reaction Zr(Cp)* → Zr* + (Cp)* on Si-terminated ZrSi2(021) (axes c < a < b)
functional: rev-vdW-DF2
remark: this method missed its lab check; the saddle has no imaginary mode on a rigid slab; the surface itself rearranges; DFT didn't follow the whole path
activation energy from the adsorbed reactant: 2.99 eV

Si2N2O in Cmc21, interstitial Ti, in the lowest form on its migration path
functional: GGA-PBEsol
remark: a rival form or path lies close; the supercell may bias an open shell's anisotropy; not checked against measurements
lowest eigenvalue of the elastic dipole tensor in charge state +2, with the Fermi level at the VBM (positive for lattice expansion): -12.2 eV
intermediate principal value of the elastic dipole tensor (positive = expansive) for charge state +2, Fermi level at the VBM: -6.9 eV
P_max(q = +2, E_F = E_VBM), largest eigenvalue of the elastic dipole tensor (positive = expansion): -2.4 eV